We ran DFT-r2SCAN on the monoclinic Hf2CoSn (010) surface (P21/m) (5.4-Å-thick slab) and found that its electron work function is 4.12 eV. We ran DFT-HSE06 on monoclinic MgIr2Sn2 (P2/c) and found that its DOS near EF (about ±0.4 eV) is 0.323 states/eV per atom. When the (001) surface of Sr2Pb (Pnma) (5.0 Å film) is calculated with DFT-PBEsol, the electron work function is 2.07 eV. We ran r2SCAN-L on Bi substituting for W (site 2 of 2) in orthorhombic NbW2MoS8 (Pmm2) (1 out of 4) (remark: doubtful: it includes the strain energy of another functional's geometry) and found that its energy of substitution is 5.40 eV.